DFT results

Q: What does HISS give for tetragonal Eu<sub>4</sub>Zn<sub>7</sub>CuGa<sub>8</sub> (space group #121) (remark: not the ground state)?
A: The spin polarization P close to the Fermi level is 1.95 % and the highest spin moment of any atom is 6.949 μ_B.